DFT results

Within SevenNet-0 (machine-learned potential), Sc substituting for Sr in SrMgH4 (space group Cmc21) (1 in 8) is found to have a substitution energy of 0.58 eV.
Within r2SCAN, In at the Mg position in cubic Ca4MgAu (space group F-43m, No. 216) (1 in 4) is found to have a substitution energy of -1.06 eV.
Pt substituting for Al (site 1 of 3) in TiAl2 (space group Cmmm) (1 in 24) was studied in r2SCAN, where its substitution energy equals -1.47 eV.
Cu at the Zn position in LiNbO3-type zinc metatitanate (1 in 8) was studied in r2SCAN, where its substitution energy equals 2.16 eV.
Within HSE06, S at the N position (site 3 of 4) in tetragonal HfTi5N6 (space group P4/mmm, No. 123) (1 in 24) (remark: doubtful: it includes the strain energy of another functional's geometry) is found to have a substitution energy of 2.50 eV.
Ir substituting for Fe in Ba2RuFeO6 (space group Fm-3m) (1 in 4) was studied in PBEsol (remark: not the ground state; doubtful), where its substitution energy equals 1.73 eV.
Cl at the Te position (site 2 of 2) in rhombohedral In4Te2SeS (space group R3m, No. 160) (1 in 8) was studied in PET-MAD-S 1.6+D3(BJ) (machine-learned potential), where its substitution energy equals -0.62 eV.
Pb at the Ti position in Ti2GaC MAX phase (1 in 16) was studied in HSE06, where its substitution energy equals 5.38 eV.
I at the Se position in cubic Be3ZnSe4 (space group P-43m, No. 215) (1 in 32) was studied in r2SCAN (remark: doubtful), where its substitution energy equals 3.12 eV.
Within PBEsol, P at the B position in cubic Co21Ga2B6 (space group Fm-3m, No. 225) (1 in 6) is found to have a substitution energy of -0.60 eV.
H at the F position in tetragonal K3SeO4F (space group I4/mcm, No. 140) (1 in 4) was studied in PBEsol, where its substitution energy equals 4.94 eV.
Cl at the C position in rhombohedral Ni3InC (space group R-3m, No. 166) (1 in 7) was studied in PBEsol, where its substitution energy equals 1.37 eV.
Within r²SCAN+SOC, Cu at the Ir position (14-fold site) in tetragonal RuIr2NiAl4 (space group P4mm, No. 99) (1 in 8) is found to have a substitution energy of 1.76 eV.
Within r2SCAN, Cd substituting for Li in LiBa2CuP2 (space group P-6m2) (1 in 4) is found to have a substitution energy of 1.03 eV.
Within r²SCAN+rVV10, W at the Si position (site 1 of 2) in 4H-silicon carbide (space group P6_3mc, No. 186) (1 in 16) is found to have a substitution energy of 4.75 eV.
In at the Al position in monoclinic CaAu8Al4 (space group C2/m, No. 12) (1 in 8) was studied in PBEsol, where its substitution energy equals 0.94 eV.
Within HSE06, Sn at the Ti position in tetragonal Ti2Ag (space group I4/mmm, No. 139) (1 in 18) is found to have a substitution energy of -0.25 eV.
Al substituting for Ge (10-fold site) in LaGe5 (space group Immm) (1 in 20) was studied in PET-MAD-S 1.6 (machine-learned potential), where its substitution energy equals -0.27 eV.
N at the O position (site 1 of 3) in monoclinic K2S2O5 (space group P2_1/m, No. 11) (1 in 20) was studied in r²SCAN+D3(BJ) (remark: doubtful: it includes the strain energy of another functional's geometry), where its substitution energy equals 4.34 eV.
Within r²SCAN+SOC, W at the Zr position (site 1 of 4) in trigonal HfZr4MoN6 (space group P3m1, No. 156) (1 in 16) (remark: doubtful: it includes the strain energy of another functional's geometry) is found to have a substitution energy of 2.94 eV.
P at the As position in triclinic Cs2Al2As2O9 (space group P-1, No. 2) (1 in 8) was studied in r²SCAN+D3(BJ)-ATM (remark: doubtful: the cell isn't fully relaxed), where its substitution energy equals -4.05 eV.
Within vdW-DF-cx, Zr at the Bi position (site 1 of 2) in rhombohedral barium bismuthate (space group R-3, No. 148) (1 in 8) (remark: doubtful: it includes the strain energy of another functional's geometry) is found to have a substitution energy of -7.21 eV.
Bi substituting for Mn in CsMnCl3 (space group Pm-3m) (1 in 8) was studied in r2SCAN (remark: doubtful), where its substitution energy equals 3.58 eV.
Zn at the In position in tetragonal ordered In0.5Al0.5Bi (space group I-42d, No. 122) (1 in 8) was studied in vdW-DF3-opt2 (remark: doubtful: it includes the strain energy of another functional's geometry), where its substitution energy equals 0.28 eV.